Simulation summary

## Al2Sn(BO3)2F2 [I41/amd], B vacancy
hybrid DFT (HSE06) results
remark: further charges may be stable
charge-state transition level (+1/-1) referenced to the VBM: 1.32 eV

## AgCuZnF₆ [#163], 300 K
DFT (r2SCAN) results
cubic anharmonicity of the forces at classical thermal amplitudes as a percentage of the harmonic term: 24
4ph percentage of the scattering rate of heat-carrying modes: 12
coherences' conductivity κ_C as a percentage of total lattice thermal conductivity: 21

## CaPtAuIn2 [P4/nmm], 197Au Mössbauer spectrum
DFT (r2SCAN) results
QS(Au): 0.20 mm/s
electric field gradient V_zz at Au: 1.87 ×10²¹ V/m²
(V_xx − V_yy)/V_zz at the Au site: 0.00

## Sr₃BiN (110)/antimony trisulfide (101) stack
r2SCAN+rVV10 with HSE06 band edges results
remark: this method missed its lab check
valence-band edge of the film above that of the substrate: 1.84 eV
conduction-band edge of the film above that of the substrate: 0.63 eV

## GePN₃ [#4]
DFT (r2SCAN) results
√⟨u²⟩ per Cartesian component for Ge at 298 K: 0.056 Å
√⟨u²⟩ per Cartesian component for P at 298 K: 0.053 Å
√⟨u²⟩ per Cartesian component for N at 298 K: 0.071 Å

## Ti₂VIr [#131]
DFT (r2SCAN) results
electric field gradient V_zz at Ir: -4.24 ×10²¹ V/m²
(V_xx − V_yy)/V_zz at the Ir site: 0.65
Ir NQCC (absolute value): 83.7 MHz
Ir NQR frequency ν_NQR (highest line): 44.7 MHz

## Fe₆NiIr [#65]
DFT (r2SCAN) results
Ir NQCC (absolute value): 232 MHz
Ir NQR frequency ν_NQR (highest line): 118 MHz

## orthorhombic CaTiO₃ [#62], calcium self-interstitial (Caᵢ), growth conditions most conducive to defect formation
r2SCAN with HSE06 band edges results
remark: By its imaginary polar vibration the perfect crystal would distort at 0 K, and these numbers are for the undistorted form
defect formation energy at mid-gap: 0.47 eV

## C₃H₃InO₆ [#173], oxygen-site chlorine (ClO), on the 6c site with fractional coordinates (0.02, 0.58, 0.76)
r2SCAN+rVV10 with HSE06 band edges results
remark: further charges may be stable
charge-state transition level (+1/-1) referenced to the VBM: 3.78 eV
charge-state transition level (+1/-1) under the CBM: 3.02 eV

## Fe₂HfSb [#194]
r2SCAN+SOC results
magnetocrystalline anisotropy energy per unit volume: 0.10 MJ/m³
magnetocrystalline anisotropy energy: 0.021 meV per magnetic atom

## magnesite (MgCO₃) [#167], magnesium-site scandium (ScMg)
r2SCAN with HSE06 band edges results
charge-state transition level (-1/-2) under the CBM: 0.19 eV

## Cu₂ZnSiTeS₃ [#8]
DFT (r2SCAN) results
rms displacement u_rms of S along [100] at T = 298 K: 0.091 Å
√⟨u_b²⟩ of S at 298 K: 0.091 Å
S c-axis RMS displacement at 298 K: 0.088 Å